formula, space group, case, theory, remark, result
monoclinic C3Pb5Si2, Cm, -, LAK, doubtful: it includes the strain energy of another functional's geometry, energy of formation 0.96 eV/atom
trigonal Ag3Bi2S6Sb, P-3m1, pressurized to 6 GPa, PBE, -, lattice constant a 3.947 Å; lattice constant c 18.23 Å; density 7.129 g/cm³; mean distance to the nearest neighbour 2.716 Å; shortest distance from Bi to its first shell of neighbours 2.804 Å; longest distance from Bi to its first shell of neighbours 2.806 Å
HfFe6Ge6, P6/mmm, -, PBE, -, net moment 0.84 μB/atom
rhombohedral CoNi3Si4, R3, uniaxial strain ε = +2% along [0001], rev-vdW-DF2, -, density of states within about 0.2 eV of the Fermi level 0.294 states/eV per atom
orthorhombic ordered AlP0.25As0.75, Amm2, [001]–[010] shear strain: +1.8%, GFN1-xTB (tight binding), without LO-TO splitting, top optical phonon 395 cm-1
cubic O4Zn3, Fd-3m, -, PBEsol, without LO-TO splitting, top optical phonon 617 cm-1
trigonal ordered In0.5Ga0.5Sb, P3m1, -, PBEsol, doubtful, shear modulus (Hill average) 24.13 GPa; Young's modulus (Hill average) 61.59 GPa; elastic constant C11 79.71 GPa; elastic constant C12 30.91 GPa; elastic constant C13 23.49 GPa; elastic constant C33 98.41 GPa
MoS2, -, "sheet, +1.5% uniaxial strain along a shortest lattice vector", PBEsol, -, electron affinity 4.17 eV
cubic GePb, F-43m, -, LDA, -, volume 30.6 Å³/atom
monoclinic Al5In, C2/m, "+4.5% [001] uniaxial strain, lateral dimensions fixed", PBE, -, calculated band gap 0.00 eV
MgS2, R-3m, started as R-3m, PBE, -, lattice constant a 3.977 Å; lattice constant c 13.72 Å; density 2.343 g/cm³; mean distance to the nearest neighbour 2.270 Å; shortest distance from Mg to another atom 2.608 Å
TiMo7, P2/m, +3.6% shear strain between [100] and [010], EAM (force field), -, energy relative to the unstrained cell 7.050 meV/atom; shear stress 3.942 GPa
Ag3CdNiSe4, P-43m, "+1% uniaxial strain along [001], other dimensions held", PBE, -, mean distance to the nearest neighbour 2.570 Å; shortest distance from Se to its first shell of neighbours 2.498 Å; longest distance from Se to its first shell of neighbours 2.813 Å
orthorhombic ordered SrZr0.5Hf0.5O3, Amm2, initial symmetry: Cm (No. 8), vdW-DF-C09, doubtful: it includes the strain energy of another functional's geometry, energy of formation -3.66 eV/atom
rhombohedral Fe3O6Te, R3, -, CHGNet 0.3.0 (machine-learned potential), -, shear modulus (Hill average) 25.92 GPa; Young's modulus (Hill average) 72.11 GPa; elastic constant C11 175.4 GPa; elastic constant C12 129.4 GPa; elastic constant C13 82.14 GPa; elastic constant C33 113.5 GPa
tetragonal ordered Sn0.5Ge2.5Pb2, I-4m2, -, PBEsol, -, energy of formation 0.23 eV/atom